Simulation summary

HfZrSSe3 (space group Cm, #8), 2D form, 1L; r²SCAN+D3(BJ); ionization energy 6.05 eV
Rb2MgHF3, slab cut parallel to the (100) plane, t_film ≈ 10 Å, surface ∥ parent {100}_tet, Tl replacing the outermost Rb; WC; ionization energy 4.97 eV
Cd2Hg2ZnSe5 (space group I-4m2), (100) surface, 4.2 Å film; HSE06; ionization energy 5.92 eV
(110) MnCoO4 surface (space group Imma, #74), thickness t = 4.0 Å; HISS (remark: doubtful: this k-mesh is coarse for a metal); ionization energy 7.60 eV
Pt3TeS4Se (space group R3, #146), 2D form, layer count 2; rMS-RPBEl (remark: doubtful); ionization energy 4.52 eV
Ge2PtS2Te2, neutral Ge-on-Pt antisite in a sheet, 35-atom cell; r2SCAN; ionization energy 5.94 eV
(10-11) MgCrO3 surface (space group R-3, #148), thickness t = 8.2 Å; LDA; ionization energy 4.29 eV
(11-20) KHBr2 surface (space group P6_3/mmc, #194), thickness t = 7.7 Å; r2SCAN; ionization energy 6.48 eV
BiSbSeTe2 (space group R-3m, #166), 2D form, layer count 3; HISS+SOC; ionization energy 5.22 eV
FrNa2AsS4 (space group I-42m), (100) surface, 7.2 Å film; PBEsol; ionization energy 5.67 eV
Cd4S3Te (space group R3m), (11-20) surface, 4.2 Å film; r2SCAN; ionization energy 6.04 eV
BiSBr (space group P21/m), sheet, 5 layers; LDA; ionization energy 6.81 eV
TiBr2 (space group C2/m, #12), 2D form, layer count 3; r²SCAN+D3(BJ); ionization energy 4.47 eV
(100) CdHg4S2Se3 surface (space group Imm2, #44), thickness t = 8.5 Å; SOGGA; ionization energy 5.40 eV
Te2As2Se (space group R-3m, #166), 2D form, layer count 2; mTASK; ionization energy 4.54 eV
(001) CuBiO3 surface (space group P2_1/c, #14), thickness t = 8.4 Å; HSE06; ionization energy 6.39 eV